{"formula": "BaMnZnF6", "sg": "P312", "xc": "PBEsol", "second-order elastic constant C44 [GPa]": 28.74, "maximum site-projected spin moment [μB]": 4.341, "Voigt-Reuss-Hill Poisson ratio ν_VRH": 0.358, "longitudinal acoustic velocity (polycrystalline average) [km/s]": 4.520, "shear sound speed (polycrystalline) [km/s]": 2.122, "Debye characteristic temperature from elastic data [K]": 283.2}
{"formula": "trigonal ZrBaSb2O8", "sg": "P-3m1", "xc": "SevenNet-l3i5 (machine-learned potential)", "second-order elastic constant C44 [GPa]": 14.77, "Voigt-Reuss-Hill Poisson ratio ν_VRH": 0.340, "longitudinal acoustic velocity (polycrystalline average) [km/s]": 4.103, "shear sound speed (polycrystalline) [km/s]": 2.022, "Debye characteristic temperature from elastic data [K]": 253.2}
{"formula": "BeGeP2", "sg": "I-42d", "xc": "PET-OMAD-S (machine-learned potential)", "second-order elastic constant C44 [GPa]": 71.54, "highest Γ-point phonon frequency of the simulation cell [cm^-1]": 611.9, "Voigt-Reuss-Hill Poisson ratio ν_VRH": 0.226, "longitudinal acoustic velocity (polycrystalline average) [km/s]": 6.862, "shear sound speed (polycrystalline) [km/s]": 4.085, "Debye characteristic temperature from elastic data [K]": 521.0}
{"formula": "trigonal SnGeSi4", "sg": "P3m1", "xc": "PBEsol", "second-order elastic constant C44 [GPa]": 44.72, "Voigt-Reuss-Hill Poisson ratio ν_VRH": 0.231, "calculated Vickers hardness (empirical relation) [GPa]": 7.580, "longitudinal acoustic velocity (polycrystalline average) [km/s]": 6.213, "shear sound speed (polycrystalline) [km/s]": 3.675, "Debye characteristic temperature from elastic data [K]": 428.6}
{"formula": "hexagonal TaVCB", "sg": "P-6m2", "xc": "MACE-MPA-0 (machine-learned potential)", "second-order elastic constant C44 [GPa]": 114.8, "Voigt-Reuss-Hill Poisson ratio ν_VRH": 0.359}
{"formula": "cubic ScLiC", "sg": "F-43m", "xc": "LDA", "second-order elastic constant C44 [GPa]": 50.19, "Voigt-Reuss-Hill Poisson ratio ν_VRH": 0.254, "longitudinal acoustic velocity (polycrystalline average) [km/s]": 8.463, "shear sound speed (polycrystalline) [km/s]": 4.859, "Debye characteristic temperature from elastic data [K]": 704.9}
{"formula": "tetragonal Zn3AuCa", "sg": "I4mm", "xc": "PET-OMat-S (machine-learned potential)", "second-order elastic constant C44 [GPa]": 18.81, "Voigt-Reuss-Hill Poisson ratio ν_VRH": 0.401, "longitudinal acoustic velocity (polycrystalline average) [km/s]": 3.242, "shear sound speed (polycrystalline) [km/s]": 1.320, "Debye characteristic temperature from elastic data [K]": 163.9}
{"formula": "wurtzite GaP", "sg": "P6_3mc", "observed": "GaP (F-43m): Poisson's ratio = 0.31 (single crystal), longitudinal speed of sound = 6.32 km/s (298 K), transverse speed of sound = 3.75 km/s; GaP (zincblende, F-43m): Debye temperature = 445 K", "xc": "r2SCAN", "second-order elastic constant C44 [GPa]": 49.00, "highest Γ-point phonon frequency of the simulation cell [cm^-1]": 375.2, "Voigt-Reuss-Hill Poisson ratio ν_VRH": 0.228, "longitudinal acoustic velocity (polycrystalline average) [km/s]": 6.337, "shear sound speed (polycrystalline) [km/s]": 3.762, "Debye characteristic temperature from elastic data [K]": 455.1}
{"formula": "rhombohedral Al5Ga2P4Sb3", "sg": "R3m", "xc": "PBEsol", "second-order elastic constant C44 [GPa]": 31.53, "Voigt-Reuss-Hill Poisson ratio ν_VRH": 0.274, "calculated Vickers hardness (empirical relation) [GPa]": 5.383, "longitudinal acoustic velocity (polycrystalline average) [km/s]": 5.487, "shear sound speed (polycrystalline) [km/s]": 3.063, "Debye characteristic temperature from elastic data [K]": 352.8}
{"formula": "cubic Cs2SCl6", "sg": "Fm-3m", "xc": "WC", "second-order elastic constant C44 [GPa]": 7.26, "Voigt-Reuss-Hill Poisson ratio ν_VRH": 0.251, "longitudinal acoustic velocity (polycrystalline average) [km/s]": 2.438, "shear sound speed (polycrystalline) [km/s]": 1.406, "Debye characteristic temperature from elastic data [K]": 150.6}
{"formula": "CaAl2S4", "sg": "R-3m", "xc": "MACE-MPA-0+D3(BJ) (machine-learned potential)", "second-order elastic constant C44 [GPa]": 16.10, "Voigt-Reuss-Hill Poisson ratio ν_VRH": 0.272}
{"formula": "tetragonal GaHg2AgS4", "sg": "I-42m", "xc": "LDA", "second-order elastic constant C44 [GPa]": 25.79, "highest Γ-point phonon frequency of the simulation cell [cm^-1]": 339.6, "Voigt-Reuss-Hill Poisson ratio ν_VRH": 0.379, "longitudinal acoustic velocity (polycrystalline average) [km/s]": 3.848, "shear sound speed (polycrystalline) [km/s]": 1.701, "Debye characteristic temperature from elastic data [K]": 202.3}
{"formula": "cubic CuRuP", "sg": "F-43m", "xc": "PBEsol", "second-order elastic constant C44 [GPa]": 68.90, "Voigt-Reuss-Hill Poisson ratio ν_VRH": 0.355, "longitudinal acoustic velocity (polycrystalline average) [km/s]": 6.107, "shear sound speed (polycrystalline) [km/s]": 2.892, "Debye characteristic temperature from elastic data [K]": 409.9}
{"formula": "rhombohedral ordered InP0.5Sb0.5", "sg": "R3m", "xc": "N12", "second-order elastic constant C44 [GPa]": 23.10, "Voigt-Reuss-Hill Poisson ratio ν_VRH": 0.286, "calculated Vickers hardness (empirical relation) [GPa]": 3.836, "longitudinal acoustic velocity (polycrystalline average) [km/s]": 3.979, "shear sound speed (polycrystalline) [km/s]": 2.178, "Debye characteristic temperature from elastic data [K]": 233.6}
{"formula": "rhombohedral ordered GeS0.4Se0.6", "sg": "R-3m", "xc": "PBEsol", "second-order elastic constant C44 [GPa]": 72.34, "Voigt-Reuss-Hill Poisson ratio ν_VRH": 0.204, "longitudinal acoustic velocity (polycrystalline average) [km/s]": 5.015, "shear sound speed (polycrystalline) [km/s]": 3.058, "Debye characteristic temperature from elastic data [K]": 367.6}
{"formula": "cubic AlNiWTi", "sg": "F-43m", "xc": "optB88-vdW", "second-order elastic constant C44 [GPa]": 51.92, "Voigt-Reuss-Hill Poisson ratio ν_VRH": 0.386, "longitudinal acoustic velocity (polycrystalline average) [km/s]": 4.947, "shear sound speed (polycrystalline) [km/s]": 2.130, "Debye characteristic temperature from elastic data [K]": 294.8}
{"formula": "tetragonal HgMgSi2P4", "sg": "I-4", "xc": "PET-OMAD-S (machine-learned potential)", "second-order elastic constant C44 [GPa]": 46.14, "Voigt-Reuss-Hill Poisson ratio ν_VRH": 0.310, "longitudinal acoustic velocity (polycrystalline average) [km/s]": 5.560, "shear sound speed (polycrystalline) [km/s]": 2.917, "Debye characteristic temperature from elastic data [K]": 353.5}
{"formula": "rhombohedral RhAgS2", "sg": "R-3m", "xc": "SevenNet-l3i5 (machine-learned potential)", "second-order elastic constant C44 [GPa]": 2.65, "Voigt-Reuss-Hill Poisson ratio ν_VRH": 0.432}
{"formula": "hexagonal BiSrLi", "sg": "P6_3/mmc", "xc": "SevenNet-l3i5+D3(BJ) (machine-learned potential)", "second-order elastic constant C44 [GPa]": 19.91, "Voigt-Reuss-Hill Poisson ratio ν_VRH": 0.279, "longitudinal acoustic velocity (polycrystalline average) [km/s]": 3.235, "shear sound speed (polycrystalline) [km/s]": 1.792, "Debye characteristic temperature from elastic data [K]": 194.2}
{"formula": "tetragonal WHfGeSi3", "sg": "P4mm", "xc": "PET-OMAD-S (machine-learned potential)", "second-order elastic constant C44 [GPa]": 141.9, "Voigt-Reuss-Hill Poisson ratio ν_VRH": 0.224, "longitudinal acoustic velocity (polycrystalline average) [km/s]": 5.688, "shear sound speed (polycrystalline) [km/s]": 3.390, "Debye characteristic temperature from elastic data [K]": 453.9}
{"formula": "hexagonal CuNi6Ta", "sg": "P-6m2", "xc": "PET-OMat-S (machine-learned potential)", "second-order elastic constant C44 [GPa]": 65.07, "Voigt-Reuss-Hill Poisson ratio ν_VRH": 0.330, "longitudinal acoustic velocity (polycrystalline average) [km/s]": 5.335, "shear sound speed (polycrystalline) [km/s]": 2.687, "Debye characteristic temperature from elastic data [K]": 395.6}
{"formula": "Cd7S2Se3Te2", "sg": "R3m", "xc": "PET-OMAD-S (machine-learned potential)", "second-order elastic constant C44 [GPa]": 11.54, "Voigt-Reuss-Hill Poisson ratio ν_VRH": 0.370, "longitudinal acoustic velocity (polycrystalline average) [km/s]": 3.498, "shear sound speed (polycrystalline) [km/s]": 1.588, "Debye characteristic temperature from elastic data [K]": 174.0}
{"formula": "Mg3CdZn4S8", "sg": "P3m1", "xc": "PET-OMAD-S (machine-learned potential)", "second-order elastic constant C44 [GPa]": 18.35, "Voigt-Reuss-Hill Poisson ratio ν_VRH": 0.343, "longitudinal acoustic velocity (polycrystalline average) [km/s]": 5.254, "shear sound speed (polycrystalline) [km/s]": 2.571, "Debye characteristic temperature from elastic data [K]": 311.2}
{"formula": "trigonal Al2W3Ti3C4", "sg": "P3m1", "xc": "PET-MAD-S 1.6 (machine-learned potential)", "second-order elastic constant C44 [GPa]": 146.3, "Voigt-Reuss-Hill Poisson ratio ν_VRH": 0.244, "longitudinal acoustic velocity (polycrystalline average) [km/s]": 6.267, "shear sound speed (polycrystalline) [km/s]": 3.646, "Debye characteristic temperature from elastic data [K]": 521.8}